Simulation summary

Compound	Space group	Theory	Computed bandgap [eV]
rhombohedral Cs2Ba2SrO4	R-3m, no. 166	HSE06 hybrid DFT	2.64